CaI<sub>2</sub>(001) surface (space group No. 58), slab thickness = 9.1 Å
functional: HSE06@PBE
electron affinity (EA): 2.1 eV

GaAlO<sub>3</sub>(11-20) surface (space group No. 161), slab thickness = 7.3 Å
functional: PBEsol
electron affinity (EA): 4.8 eV